Within r²SCAN, Cl5 Cs2 F1 Pt1 (space group I4mm, tetragonal) is found to have a volume of 30 Å³/atom. LiNiO2 (space group I41/amd) was studied in PET-OMAD-S (machine-learned potential), where its volume equals 8 Å³/atom.